{"compound": "fluorine at the Σ7 (321)[1̄11] symmetric tilt grain boundary in fcc iridium", "system": "substituting for Ir 1.2 Å from the boundary plane, one solute atom per 0.83 nm²", "method": "DFT (r2SCAN)", "remark": "this method missed its lab check", "segregation energy relative to a substitutional site in bulk Ir (negative = favorable segregation) [eV]": -1.17}
{"compound": "Al segregant at the Ti-terminated Ir(111)/TiN(111) coincidence interface", "system": "one solute atom per 1.02 nm², matched at 16:13 surface cells, rotated by 13.9°, TiN strained by 0.8% and 0.8%", "method": "DFT (r2SCAN)", "remark": "not checked against measurements; an idealized interface, with no sites tried inside the TiN", "segregation energy at the most stable site, relative to a substitutional site in bulk Ir (negative = favorable segregation) [eV]": -0.04}